{"compound": "SrAl2ZrO6", "space_group": "R32", "method": "PW91", "remark": "doubtful: it includes the strain energy of another functional's geometry", "formation energy [eV/atom]": -3.03}